{"formula": "RuPt₂Sn₄", "sg": "R3̄m, rhombohedral", "xc": "r²SCAN", "Ru 4d contribution to N(EF) in states per eV per Ru atom": 1.10, "Pt 5d contribution to N(EF) in states per eV per Pt atom": 0.25, "Sn 5s contribution to N(EF) in states per eV per Sn atom": 0.063, "Sn 5p contribution to N(EF) in states per eV per Sn atom": 0.24}
{"formula": "Fr3Pb2F7", "sg": "I4/mmm", "xc": "r²SCAN", "mean atoms-in-molecules (AIM) charge on Fr [e]": 0.92, "mean atoms-in-molecules (AIM) charge on Pb [e]": 1.57, "mean atoms-in-molecules (AIM) charge on F [e]": -0.84}
{"formula": "NbNi₁₄Cu", "sg": "P4/mmm, tetragonal", "xc": "r²SCAN", "saturation magnetisation μ_0M_s [T]": 0.48, "spin polarization at the Fermi level [%]": -69}
{"formula": "AlTa₂Te₄", "sg": "P2₁/c, monoclinic", "xc": "r2SCAN+rVV10", "E_form [eV atom⁻¹]": -0.47}
{"formula": "Sc₄SnN₂S", "sg": "P6̄m2, hexagonal", "xc": "r²SCAN", "Sc 3d electron count per atom (filled states)": 1.7, "band center ε_3d − EF of occupied Sc states [eV]": -2.99, "Sn 5s electron count per atom (filled states)": 1.5, "band center ε_5s − EF of occupied Sn states [eV]": -7.48, "Sn 5p electron count per atom (filled states)": 2.9, "band center ε_5p − EF of occupied Sn states [eV]": -2.85}
{"formula": "CuMg₅Cl₁₂", "sg": "C2/m, monoclinic", "xc": "r2SCAN+rVV10", "E_above_hull [meV atom⁻¹]": 15, "cohesive energy (E_coh) [eV atom⁻¹]": 3.59, "calculated density [g/cc]": 2.58}
{"formula": "Pd3Cu2Au2", "sg": "C2/m", "xc": "r²SCAN", "Pd 4d contribution to N(EF) in states per eV per Pd atom": 0.43, "Cu 3d contribution to N(EF) in states per eV per Cu atom": 0.095, "Au 5d contribution to N(EF) in states per eV per Au atom": 0.096}
{"formula": "Sr(XeF₂)₃(PF₆)₂", "sg": "C2/m, monoclinic", "xc": "HSE", "theoretical smallest direct band-gap energy Eg,dir [eV]": 5.04, "theoretical band-gap energy (incl. SOC) [eV]": 4.79, "theoretical SOC-corrected minimum direct gap [eV]": 4.81}
{"formula": "TiNb3Se6", "sg": "P6322", "xc": "r²SCAN", "theoretical Eg [eV]": 0.00}
{"formula": "LaAu₂Sn₂", "sg": "P4/nmm, tetragonal", "xc": "r²SCAN", "plasma frequency [eV]": 4.40, "RMS Fermi velocity [×10⁵ m/s]": 6.72, "ρ·λ [×10⁻¹⁶ Ω m²]": 18.1, "minimum plasma energy ħω_p [eV]": 3.41, "plasma frequency along the direction where it is highest [eV]": 4.82, "ρλ along the most favorable axis [×10⁻¹⁶ Ω m²]": 15.1}
{"formula": "Ba₂ScAlTe₅", "sg": "Cmc2₁, orthorhombic", "xc": "r2SCAN+rVV10", "energy spacing of the two uppermost valence bands [eV]": 0.00}
{"formula": "C₁₃H₁₂Br₂N₂Zn", "sg": "P1̄, triclinic", "xc": "r2SCAN+rVV10", "effective hole mass along a direction 8° from the a axis [mₑ]": 1.1, "hole mass 10° off the c-axis [mₑ]": 2.5}